{"formula": "Y4Te3Se", "sg": "Cmmm", "xc": "r2SCAN+rVV10", "DOS at the Fermi level (SOC included) [per eV per atom]": 0.41}
{"formula": "YPdGa2Al", "sg": "I-4m2", "xc": "r²SCAN", "n(Ga 4p) per atom summed over filled states": 2.4, "mean energy of the filled gallium 4p states measured from the Fermi level [eV]": -2.92, "n(Al 3p) per atom summed over filled states": 2.1, "mean energy of the filled aluminum 3p states measured from the Fermi level [eV]": -3.66}
{"formula": "HfTaV4", "sg": "F-43m, No. 216", "xc": "r²SCAN", "DOS at the Fermi level (SOC included) [per eV per atom]": 1.59, "cohesive energy per atom with spin-orbit coupling (SOC) [eV atom⁻¹]": 5.37}
{"formula": "CuAuSi", "sg": "F-43m, No. 216", "xc": "r²SCAN", "partial DOS of Cu 3d states at E_F per eV and Cu atom": 0.14, "partial DOS of Au 5d states at E_F per eV and Au atom": 0.15, "partial DOS of Si 3p states at E_F per eV and Si atom": 0.52}
{"formula": "Co3V2O8", "sg": "Cmc21, No. 36", "xc": "r2SCAN+U", "electron mass parallel to the a-axis [m_e]": 2.8, "electron effective mass along [010] [m_e]": 6.2, "c-axis electron effective mass [m_e]": 9.3}
{"formula": "Sc2TiNiCu2Al3", "sg": "Amm2", "xc": "r²SCAN", "mean atoms-in-molecules (AIM) charge on Sc [e]": 1.53, "mean atoms-in-molecules (AIM) charge on Ti [e]": 1.32, "mean atoms-in-molecules (AIM) charge on Ni [e]": -3.09, "mean atoms-in-molecules (AIM) charge on Cu [e]": -2.02, "mean atoms-in-molecules (AIM) charge on Al [e]": 0.92}
{"formula": "PbTi3O7", "sg": "P21/m, No. 11", "xc": "r²SCAN", "average electron effective mass [m_e]": 3.10}
{"formula": "CaPtAl9", "sg": "P63/mmc, No. 194", "xc": "r²SCAN", "volume [Å³ per atom]": 18}
{"formula": "Zr6Sn2Si", "sg": "P-62m, No. 189", "xc": "r²SCAN", "bulk modulus [GPa]": 118}
{"formula": "cubic La2O3", "sg": "Ia-3", "xc": "r²SCAN", "average electron effective mass [m_e]": 0.73}
{"formula": "Mg5ZrAu6", "sg": "Immm, No. 71", "xc": "r²SCAN", "Fermi-level density of states [per eV per atom]": 0.38}
{"formula": "NaLiMgSe2", "sg": "P3m1, No. 156", "xc": "r2SCAN shifted to the HSE06 gap", "zero-frequency electronic refractive index": 2.07, "high-frequency dielectric constant": 4.28, "index of refraction n for 589 nm light": 2.16, "long-wavelength Δn": 0.030, "refractive-index anisotropy at 589 nm": 0.039, "Abbe number": 17}
{"formula": "Ba2NiPt4Sn3", "sg": "P-4m2, No. 115", "xc": "r²SCAN", "Fermi-level density of states [per eV per atom]": 0.54}
{"formula": "BaFeN3", "sg": "C2/m, No. 12", "xc": "r²SCAN", "net magnetic moment μ [μB/atom]": 0.0}
{"formula": "ZrRuPtIn", "sg": "F-43m, No. 216", "xc": "r²SCAN", "absolute value of the spin moment μ_S at the Ru site (SOC included) [Bohr magnetons]": 0.83}
{"formula": "C10H13N2O7Re", "sg": "P-1, No. 2", "xc": "HSE", "theoretical energy gap [eV]": 4.8}